First-principles data

* SnGe2SiO8 [C2/m]: PBEsol bulk modulus B 228 GPa
* ordered Zr₄Hf₀.₅Ti₀.₅Ga [I4/mmm]: r2SCAN atomic volume 21.3 Å^3/atom
* InSeO₃F [P2₁/m]: r2SCAN+D3(BJ)-ATM atomic volume 14.9 Å^3/atom
* Sr₃STe₂ [I4/mmm]: SCAN (remark: doubtful: it includes the strain energy of another functional's geometry) formation energy from the elements -2.08 eV/atom
* ordered Sn₀.₂Si₀.₈C [R3m]: HSE06 calculated band gap 1.21 eV
* PdCuSi₂ [P4/mmm]: r2SCAN atomic volume 13.4 Å^3/atom
* Cd3HgTe4 [R3m], +2.25% uniaxial strain along [1-100], other dimensions held: Stillinger-Weber (force field) energy relative to the unstrained structure 3.640 meV per atom, uniaxial stress (+ tensile, − compressive) 1.516 GPa
* CoPtCu [P4/nmm]: optB88-vdW formation energy from the elements -0.07 eV/atom